Calculated properties

At the r2SCAN level, ReSi deposited on SiGe(110) shows an interface energy of 1.30 J m-2.

At the r2SCAN+rVV10 with HSE06 band edges level, NaI(110) on top of Ag2GeO3(011), lattice match 2 shows a VBO (NaI relative to Ag2GeO3) of -0.118 eV and a CBO (NaI relative to Ag2GeO3) of 3.11 eV.

According to r2SCAN+rVV10, R-3 Mo3Te4(10-11) on P63mc AlN(11-20) has a shortest distance across the interface of 2.31 angstrom and an interfacial dipole shift of 0.596 eV.

According to r2SCAN+rVV10 with HSE06 band edges, ZnSe(110) on top of MgAl2O4(110) has a VBO (ZnSe relative to MgAl2O4) of 2.80 eV and a CBO (ZnSe relative to MgAl2O4) of -2.13 eV.

At the r2SCAN level, an amorphous SiO2/HfO2 stack with an oxide layer whose cations are 75% neodymium and 25% samarium (remark: a learned potential made the glass) shows a ΔV_th of -0.480 V, a Δt (thickness added to the stack) of 2.75 angstrom and an energy per cation relative to the crystalline oxide of -0.356 eV.

According to r2SCAN+rVV10, a film of SnTe(100) on BaSnO3(100) has an interface separation energy of 0.843 J m-2, a shortest distance across the interface of 2.29 angstrom and an interfacial dipole shift of 0.614 eV.

At the r2SCAN+rVV10 level, a film of ZrPtGe(001) on Ag3AsS4(010) shows a shortest distance across the interface of 2.48 angstrom and an interfacial dipole shift of -0.513 eV.

According to r2SCAN+rVV10, a film of NbAs(101) on Gd3NbO7(111), lattice match 2 has a shortest distance across the interface of 2.06 angstrom and an interfacial dipole shift of -0.0128 eV.